At the r2SCAN on r2SCAN+rVV10 geometries level, reacted SbBr3 (split into Sb (on Cu) and 3 × Br (on Cu)) on bare (111)-oriented copper surface (coverage = 1.14/nm2) (remark: other products may be lower) shows a Φ_(surface+adsorbate) of 5.00 eV. At the ωB97X-D3(BJ) level, the transition state for gas-phase ligand exchange between RhCl(CO)2 and GeH4 to give RhH(CO)2 and GeH3Cl (singlet pathway, elementary step 1 of 2) shows a r_Ge–Cl (bond formed during the reaction) of 3.13 angstrom and a Mayer bond index of the Ge-Cl bond that the reaction creates of 0.06. According to HSE06 ΔSCF on r2SCAN geometries, an In atom (with a share of the trapped electrons; neighbours O at 2.13, 2.17 and 2.35 Å; nearest metal Zn at 2.64 Å; 2.64 Å from the defect) at interstitial H (charge -1; as a hydroxyl; nearest metals Zn at 2.2 Å, Zn at 2.3 Å, Zn at 2.4 Å, Zn at 2.4 Å and Zn at 2.5 Å) in amorphous InZnO_x (In/Zn = 1/5) (remark: not checked against measurements; a learned potential made the glass; metals trap two of the electrons, and in HSE06 such forms are almost never as stable as charge +1; includes a lasting rearrangement of the glass; without the cell's charged background, about 0.2 eV higher per unit of positive charge) has an In 3d BE shift vs. mean In BE of the defect-free film of 0.11 eV. At the rev-vdW-DF2//r2SCAN+rVV10 level, Ti(NMe2)4 adsorbed on Si(110), with one H on each top Si atom (molecular adsorption, coverage 0.80 nm⁻²) (remark: not checked against measurements) shows a ΔE_ads (negative means binding) of -0.54 eV.